First-principles data

titanium(IV) carbide (Fm-3m, no. 225), Bi in solid solution, element-rich limits at μi = μi(pure element) or where a vacancy formation energy reaches zero, other compounds neglected / DFT-r2SCAN (remark: this method missed its lab check; this route is in doubt) / equilibrium activation energy of diffusion by Ti vacancies, from its most stable site (Ti-rich) 8.46 eV / equilibrium activation energy of diffusion by Ti vacancies, from its most stable site (C-rich) 6.76 eV